DFT results

PBEsol gives a neutral Ag monovacancy (V_Ag) (site 2 of 3) in Ag3Te (space group C2/m) (32-atom cell, Te-rich) a formation energy of -0.12 eV.